Computed values

| Formula | Case | Functional | Remark | Result |
|---|---|---|---|---|
| amorphous HfO2 with 6.7 OH per nm² | reaction O-H* + Hf(NMe2)4 → O-Hf(NMe2)3* + HNMe2 (Hf(NMe2)4 = tetrakis(dimethylamido)hafnium) at a full inhibitor layer of p-toluidine (bound by toluidine + OH* → C7H8N* + H2O; 4.2 per nm²), 1.19 nm² cell, gas at 10 Pa | transition-state theory on HSE06-D3(BJ)//r2SCAN+rVV10 | not checked against measurements; from a constrained structure, not a true saddle; one patch of a glass that a learned potential made; the final products' energy is unknown; with estimated vibrations | log10 of the net rate per site in s⁻¹, ignoring competing reactions (150 °C) -71.3; log10 of the net rate per site in s⁻¹, ignoring competing reactions (250 °C) -58.7; log10 of the net rate per site in s⁻¹, ignoring competing reactions (350 °C) -50.1 |
| bare TiN(100) | reaction [C4H7O2]* + Mo(CO)6 → [C4H7O2]Mo(CO)5* + CO at a full inhibitor layer of butanoic acid (bound by nPrCOOH → C4H7O2* + ½ H2; 5.6 per nm²), 1.78 nm² cell, gas at 10 Pa | transition-state theory on rev-vdW-DF2//r2SCAN+rVV10 | not checked against measurements; from a constrained structure, not a true saddle; with estimated vibrations | log10 of the rate constant of the reaction from the adsorbed state in s⁻¹ (250 °C) -50.5 |